At the GGA-PBEsol level, Ti3Ta2NbC6 (#156) shows an electronic DOS in a window of about ±0.4 eV centered on the Fermi energy of 0.290 states/eV per atom. At the GGA-PBEsol level, TaWS4 (#164) shows an electronic DOS in a window of about ±0.4 eV centered on the Fermi energy of 0.316 states/eV per atom. At the GGA-PBE level, TaMoSe4 (P-3m1) (+1.5% biaxial strain in the (0001) plane, other dimensions held) (remark: doubtful) shows an electronic DOS in a window of about ±0.4 eV centered on the Fermi energy of 0.348 states/eV per atom. At the GGA-PBE level, SnSi2 (#12) (uniaxial strain ε = +2% along [001]) shows an electronic DOS in a window of about ±0.4 eV centered on the Fermi energy of 0.169 states/eV per atom, a strain energy of 2.626 meV/atom and a uniaxial normal stress (compression negative) of 1.568 GPa. At the GGA-PBEsol level, FePt3Pd2 (#47) (remark: doubtful: the average over energy may be far from the value at the Fermi level itself, and can even change the other way) shows an electronic DOS in a window of about ±0.4 eV centered on the Fermi energy of 1.195 states/eV per atom and a spin polarization near the Fermi level of -11.94 %. According to WC, ZrNb3O8 (#47) (using the ZrHf3O8 cell parameters) has an electronic DOS in a window of about ±0.4 eV centered on the Fermi energy of 0.644 states/eV per atom. According to GGA-PBE, Mo3TaS6Se2 (#156) ((0001) biaxial strain, ε = -1.5%) has an electronic DOS in a window of about ±0.4 eV centered on the Fermi energy of 0.178 states/eV per atom. According to GGA-PBE, Cr2WMoN4 (#156) (14% unlike-species pairs, P3m1 ordering) has an electronic DOS in a window of about ±0.4 eV centered on the Fermi energy of 0.602 states/eV per atom and an energy relative to the P3m1 ordering with 9% unlike pairs of 3.875 meV/atom. According to AM05, Ta2NbN3 (#189) (biaxially strained by -1.5% in the (0001) plane, cell otherwise fixed) has an electronic DOS in a window of about ±0.4 eV centered on the Fermi energy of 0.075 states/eV per atom. According to GGA-PBE, Ni7Al2Sn2 (#187) has an electronic DOS in a window of about ±0.4 eV centered on the Fermi energy of 0.597 states/eV per atom. According to WC, Nb2C (#62) (+1.6% axial strain along [010] at fixed cross-section) has an electronic DOS in a window of about ±0.4 eV centered on the Fermi energy of 0.478 states/eV per atom. At the GGA-PBE level, Cu2Sc3GaO8 (#166) ((11-20) biaxial strain, ε = -3%) shows an electronic DOS in a window of about ±0.4 eV centered on the Fermi energy of 0.456 states/eV per atom, a spin polarization near the Fermi level of -78.22 %, a maximum site-projected spin moment of 0.595 μB and an average in-plane stress (tensile positive) of -6.040 GPa.